BSe (space group Fmm2); r2SCAN+rVV10 (remark: doubtful); effective mass of electrons 0.36 m₀
Ti3TaMn4 (space group C2/m); DFT (PBEsol); volume per atom 13.0 Å³/atom
cobalt (Co) (space group No. 213), under biaxial strain of -3.6% in the (001) plane, other dimensions fixed; DFT (PBEsol) (remark: doubtful); energy relative to the unstrained structure 52.00 meV/atom
copper iron aluminum telluride (CuFe₄AlTe₈) (space group No. 111); PET-OMat-S (machine-learned potential) (remark: not the ground state); volume per atom 29.0 Å³/atom